DFT results

GW (G₀W₀@PBE) run on Ti2Pt2InBi (I-42d, tetragonal) finished: calculated band-gap energy = 0.88 eV
rev-vdW-DF2 run on SnPbGe2 (P3m1, trigonal) finished: calculated band-gap energy = 0.00 eV
PET-MAD-S 1.6 (machine-learned potential) run on Nb4WMo3 (P4/mmm) finished: formation energy = -0.07 eV/atom
DFT-PBEsol run on NbW3CN3 (Pmm2, orthorhombic) finished: volume per atom = 10.2 Å3/atom
HSE12s run on Sr2BeP2 (Cmc2_1, orthorhombic) (remark: doubtful) finished: calculated band-gap energy = 0.22 eV
DFT-PBEsol run on Sc4AsSbBi2 (P2/m, monoclinic) (remark: without LO-TO splitting) finished: highest phonon wavenumber at q = 0 (without LO–TO splitting) = 252 cm-1
hybrid DFT (HSE06) run on In2SbTe (P4/mmm, tetragonal) finished: formation energy = -0.21 eV/atom
r²SCAN+rVV10 run on ZrSnSe3Te (P3m1), on the lattice of ZrPtSe3Te finished: calculated band-gap energy = 0.00 eV
hybrid DFT (HSE06) run on CsK3Pb4O6 (R3, rhombohedral) finished: CBM effective mass = 0.51 m_0
HSE12 run on HfZrSe2Te2 (P-3m1, trigonal), (0001)-plane biaxial strain: -0.5% finished: electronic density of states near the Fermi level (within about 0.2 eV) = 0.141 states/eV per atom
hybrid DFT (HSE06) run on ScAuIn (F-43m, cubic) finished: calculated band-gap energy = 0.00 eV
DFT (r2SCAN) run on NaAg3ZrTe4 (P-43m, cubic) finished: directionally averaged hole effective mass (harmonic mean) = 0.516 m_0